DFT results

Q: What does ωB97X-D3(BJ) give for gaseous SH (name: sulfanyl radical)?
A: The charge on the S atom from Hirshfeld population analysis (HPA) is -0.07 e, the charge on the H atom from Hirshfeld population analysis (HPA) is 0.07 e, the Hirshfeld spin density on S is 0.97 and the Hirshfeld spin density on H is 0.03.

Task: estimate the ωB97X-D3(BJ) result for gaseous SI2⁺ (doublet, cation of: sulfur diiodide).
Answer: charge on the S atom from Hirshfeld population analysis (HPA) 0.24 e, Hirshfeld charge q(I) per atom 0.38 e, Hirshfeld spin density on S 0.49 and Hirshfeld ρs per I atom 0.26

Task: estimate the ωB97X-D3(BJ) result for gaseous SH(OiPr)⁻ (doublet, anion of: hydrido(isopropoxo)sulfur).
Answer: charge on the S atom from Hirshfeld population analysis (HPA) -0.44 e, Hirshfeld net atomic charge of the lone H substituent at the central S 0.01 e, total Hirshfeld charge of the OCH(CH₃)₂ fragment -0.56 e, Hirshfeld spin density on S 0.55, Hirshfeld spin density on the terminal H of the central S atom 0.01 and OiPr spin population (Hirshfeld) 0.44

Task: estimate the ωB97X-D3(BJ) result for gaseous SO2Br⁻ (singlet, anion of: bromodioxosulfur).
Answer: charge on the S atom from Hirshfeld population analysis (HPA) 0.31 e, Hirshfeld charge q(O) per atom -0.36 e and charge on the Br atom from Hirshfeld population analysis (HPA) -0.58 e

Task: estimate the ωB97X-D3(BJ) result for gaseous SFCl (name: chlorofluorosulfur).
Answer: charge on the S atom from Hirshfeld population analysis (HPA) 0.15 e, charge on the F atom from Hirshfeld population analysis (HPA) -0.11 e and charge on the Cl atom from Hirshfeld population analysis (HPA) -0.04 e

Task: estimate the ωB97X-D3(BJ) result for gaseous SOF4⁺ (doublet, cation of: thionyl tetrafluoride).
Answer: charge on the S atom from Hirshfeld population analysis (HPA) 0.74 e, charge on the O atom from Hirshfeld population analysis (HPA) 0.10 e, minimum Hirshfeld charge on a single F atom 0.01 e, most positive fluorine Hirshfeld atomic charge 0.07 e, Hirshfeld spin density on S 0.02 and Hirshfeld spin density on O 0.84

Q: What does ωB97X-D3(BJ) give for gaseous SF2⁻ (doublet, anion of: sulfur difluoride)?
A: The charge on the S atom from Hirshfeld population analysis (HPA) is -0.22 e, the Hirshfeld charge q(F) per atom is -0.39 e, the Hirshfeld spin density on S is 0.84 and the Hirshfeld ρs per F atom is 0.08.